{"formula": "Bi2Rh2O7", "sg": "Fd-3m", "xc": "DFT (r2SCAN)", "interband ε2 (0.5 eV)": 5.9, "interband ε2 (0.75 eV)": 9.5, "interband ε2 (1 eV)": 10, "interband ε2 (1.25 eV)": 8.3, "interband ε2 (1.5 eV)": 7.1, "interband ε2 (2 eV)": 1.6}
{"formula": "YMgPt", "sg": "Pnma", "xc": "DFT (r2SCAN)", "interband ε2 (3 eV)": 7.3, "interband ε2 (5 eV)": 5.5}
{"formula": "Mg8PdGa2", "sg": "C2/m", "xc": "DFT (r2SCAN)", "interband ε2 (0.5 eV)": 73, "interband ε2 (0.75 eV)": 44, "interband ε2 (1 eV)": 41, "interband ε2 (1.25 eV)": 43, "interband ε2 (1.5 eV)": 49, "interband ε2 (2 eV)": 30}
{"formula": "K2NiF4-type Sr2FeO4", "xc": "r²SCAN+U", "interband ε2 (0.5 eV)": 3.5, "interband ε2 (0.75 eV)": 2.1, "interband ε2 (1 eV)": 1.5, "interband ε2 (1.25 eV)": 0.99, "interband ε2 (1.5 eV)": 0.78, "interband ε2 (2 eV)": 1.3}
{"formula": "Y4Au3Sn", "sg": "Pmm2", "xc": "DFT (r2SCAN)", "interband ε2 (0.5 eV)": 69, "interband ε2 (0.75 eV)": 38, "interband ε2 (1 eV)": 28, "interband ε2 (1.25 eV)": 24, "interband ε2 (1.5 eV)": 22, "interband ε2 (2 eV)": 12}
{"formula": "Eu3Ag2", "sg": "P4/mbm", "xc": "DFT (r2SCAN)", "interband ε2 (3 eV)": 4.9, "interband ε2 (5 eV)": 3.3}
{"formula": "Ca2Ag2Al3", "sg": "C2/m", "xc": "DFT (r2SCAN)", "interband ε2 (3 eV)": 9.3, "interband ε2 (5 eV)": 4.3}
{"formula": "Sc4SiAsS2", "sg": "P2/m", "xc": "DFT (r2SCAN)", "interband ε2 (0.5 eV)": 2.6, "interband ε2 (0.75 eV)": 4.6, "interband ε2 (1 eV)": 6.9, "interband ε2 (1.25 eV)": 8.7, "interband ε2 (1.5 eV)": 10, "interband ε2 (2 eV)": 12}
{"formula": "ScZr4Pt5Sn5", "sg": "R3m", "xc": "DFT (r2SCAN)", "interband ε2 (0.5 eV)": 15, "interband ε2 (0.75 eV)": 3.9, "interband ε2 (1 eV)": 2.5, "interband ε2 (1.25 eV)": 1.7, "interband ε2 (1.5 eV)": 1.2, "interband ε2 (2 eV)": 3.5}
{"formula": "Mg4Ir2AlSi", "sg": "P-6m2", "xc": "DFT (r2SCAN)", "interband ε2 (3 eV)": 11, "interband ε2 (5 eV)": 8.0}
{"formula": "orthorhombic copper germanide", "xc": "DFT (r2SCAN)", "interband ε2 (0.5 eV)": 53, "interband ε2 (0.75 eV)": 31, "interband ε2 (1 eV)": 20, "interband ε2 (1.25 eV)": 13, "interband ε2 (1.5 eV)": 11, "interband ε2 (2 eV)": 15}
{"formula": "NiCu5Ga2", "sg": "P4/mmm", "xc": "DFT (r2SCAN)", "interband ε2 (0.5 eV)": 51, "interband ε2 (0.75 eV)": 17, "interband ε2 (1 eV)": 8.0, "interband ε2 (1.25 eV)": 8.9, "interband ε2 (1.5 eV)": 14, "interband ε2 (2 eV)": 10}
{"formula": "SmAuAs2", "sg": "Cmce", "xc": "DFT (r2SCAN)", "interband ε2 (3 eV)": 17, "interband ε2 (5 eV)": 8.3}
{"formula": "VNiPt", "sg": "Imm2", "xc": "DFT (r2SCAN)", "interband ε2 (0.5 eV)": 38, "interband ε2 (0.75 eV)": 36, "interband ε2 (1 eV)": 35, "interband ε2 (1.25 eV)": 34, "interband ε2 (1.5 eV)": 36, "interband ε2 (2 eV)": 41}
{"formula": "PdPtGe2", "sg": "P21/m", "xc": "DFT (r2SCAN)", "interband ε2 (3 eV)": 15, "interband ε2 (5 eV)": 10}
{"formula": "Pu2RuPb", "sg": "P4/mmm", "xc": "DFT (r2SCAN)", "interband ε2 (3 eV)": 18, "interband ε2 (5 eV)": 11}
{"formula": "Ta3Mn2Rh", "sg": "P4/mmm", "xc": "DFT (r2SCAN)", "interband ε2 (0.5 eV)": 81, "interband ε2 (0.75 eV)": 45, "interband ε2 (1 eV)": 40, "interband ε2 (1.25 eV)": 31, "interband ε2 (1.5 eV)": 27, "interband ε2 (2 eV)": 28}
{"formula": "rock-salt neodymium antimonide", "xc": "r²SCAN+rVV10", "interband ε2 (0.5 eV)": 2.7, "interband ε2 (0.75 eV)": 12, "interband ε2 (1 eV)": 17, "interband ε2 (1.25 eV)": 14, "interband ε2 (1.5 eV)": 12, "interband ε2 (2 eV)": 11}
{"formula": "CaCuAl", "sg": "Pnma", "xc": "DFT (r2SCAN)", "interband ε2 (3 eV)": 8.0, "interband ε2 (5 eV)": 4.2}
{"formula": "Cu5AuAl2", "sg": "Pbam", "xc": "DFT (r2SCAN)", "interband ε2 (0.5 eV)": 50, "interband ε2 (0.75 eV)": 12, "interband ε2 (1 eV)": 5.5, "interband ε2 (1.25 eV)": 3.3, "interband ε2 (1.5 eV)": 2.4, "interband ε2 (2 eV)": 4.5}
{"formula": "Ba2Au3Sn6", "sg": "P-62m", "xc": "DFT (r2SCAN)", "interband ε2 (3 eV)": 17, "interband ε2 (5 eV)": 4.6}
{"formula": "YNb4N6", "sg": "Cmcm", "xc": "DFT (r2SCAN)", "interband ε2 (0.5 eV)": 24, "interband ε2 (0.75 eV)": 13, "interband ε2 (1 eV)": 16, "interband ε2 (1.25 eV)": 23, "interband ε2 (1.5 eV)": 31, "interband ε2 (2 eV)": 20}
{"formula": "MgRhZn4", "sg": "Pmma", "xc": "DFT (r2SCAN)", "interband ε2 (0.5 eV)": 92, "interband ε2 (0.75 eV)": 60, "interband ε2 (1 eV)": 44, "interband ε2 (1.25 eV)": 33, "interband ε2 (1.5 eV)": 23, "interband ε2 (2 eV)": 14}
{"formula": "Mg2Pd3Bi2", "sg": "R3m", "xc": "DFT (r2SCAN)", "interband ε2 (0.5 eV)": 59, "interband ε2 (0.75 eV)": 22, "interband ε2 (1 eV)": 9.4, "interband ε2 (1.25 eV)": 10, "interband ε2 (1.5 eV)": 11, "interband ε2 (2 eV)": 16}
{"formula": "La6ZnGa5", "sg": "Immm", "xc": "DFT (r2SCAN)", "interband ε2 (0.5 eV)": 19, "interband ε2 (0.75 eV)": 24, "interband ε2 (1 eV)": 41, "interband ε2 (1.25 eV)": 46, "interband ε2 (1.5 eV)": 37, "interband ε2 (2 eV)": 25}
{"formula": "ordered Zr0.5Ti0.5Ni", "sg": "R-3m", "xc": "DFT (r2SCAN)", "interband ε2 (3 eV)": 15, "interband ε2 (5 eV)": 9.3}
{"formula": "Ir2ZrIn", "sg": "I4/mmm", "xc": "DFT (r2SCAN)", "interband ε2 (0.5 eV)": 2.1, "interband ε2 (0.75 eV)": 5.6, "interband ε2 (1 eV)": 10, "interband ε2 (1.25 eV)": 11, "interband ε2 (1.5 eV)": 12, "interband ε2 (2 eV)": 19}
{"formula": "Dy2Rh3Si5", "sg": "C2/c", "xc": "DFT (r2SCAN)", "interband ε2 (3 eV)": 13, "interband ε2 (5 eV)": 11}
{"formula": "Mg3Fe3O8", "sg": "R-3m", "xc": "r²SCAN+U", "interband ε2 (0.5 eV)": 7.0, "interband ε2 (0.75 eV)": 0.53, "interband ε2 (1 eV)": 0.60, "interband ε2 (1.25 eV)": 3.4, "interband ε2 (1.5 eV)": 2.4, "interband ε2 (2 eV)": 1.2}
{"formula": "ScTi4Rh5", "sg": "P4/mmm", "xc": "DFT (r2SCAN)", "interband ε2 (3 eV)": 19, "interband ε2 (5 eV)": 13}
{"formula": "Ta5Mn4Pd", "sg": "P4/mmm", "xc": "DFT (r2SCAN)", "interband ε2 (3 eV)": 26, "interband ε2 (5 eV)": 15}
{"formula": "Ba2Au3Sn4Ge", "sg": "P-4m2", "xc": "DFT (r2SCAN)", "interband ε2 (0.5 eV)": 88, "interband ε2 (0.75 eV)": 49, "interband ε2 (1 eV)": 27, "interband ε2 (1.25 eV)": 22, "interband ε2 (1.5 eV)": 17, "interband ε2 (2 eV)": 18}